DFT results

r2SCAN predicts that NbBeSi (Pnma) has a magnetic moment of 0.00 μB/atom. HSE06 predicts that Na1 P1 S3 (P2_1, no. 4) has a magnetic moment of 0.00 μB/atom. PBE0 predicts that H4 Li1 Na2 Rh1 (I4/mmm, no. 139) has a volume of 10.9 Å³/atom. PBE predicts that KPb2F5 (I4/mcm) has a density of 5.87 g/cm³, an energy above competing phases of 74 meV/atom and a cohesive energy of 3.96 eV/atom.